First-principles data

Calculations on iron on the palladium site (Fe_Pd) (site 1 of 2) in D022 Pd3Ta in I4/mmm (1 out of 27) with r²SCAN (remark: doubtful: it includes the strain energy of another functional's geometry) yield a substitution energy of 1.1 eV.
With r²SCAN, we obtain for the (11-20) surface of CoNiAl6 in R3m (6.9 Å film) a surface energy of 1.2 J/m2.
With HISS, we obtain for Na5HCl4 in I4/mmm a theoretical smallest direct gap of 6.014 eV and a hole mass (harmonic mean over directions) of 2.798 m_e.
With rVV10, we obtain for a freestanding sheet of Cl2O2Os in I4/mmm (1L) (remark: doubtful) a cleavage energy of 0.3 J/m2.
Calculations on GeN2Sn in Ima2 with HSE06 yield a theoretical band gap of 1.4 eV.
With r2SCAN+D3(BJ)-ATM, we obtain for a neutral fluorine vacancy (V_F) (site 1 of 3) in a sheet of F8MgSb2 (relative to the pure elements, supercell of 33 atoms) a defect formation energy of 5.0 eV.
With r²SCAN, we obtain for the (100) face of AlCaPt in Pnma (14.2 Å thick) a theoretical band gap of 0.0 eV.
With HSE12s, we obtain for As7P5Te12 in Cm a theoretical band gap of 0.0 eV.